Q: What does optB88-vdW give for SrAg3Ga (I4mm) (remark: doubtful: it includes the strain energy of another functional's geometry)?
A: The E_f is -0.2 eV per atom.

Task: estimate the PBEsol result for the (110) surface of Pt3Cu (P4/mmm) (5.8 Å film).
Answer: specific surface energy 2.2 J/m²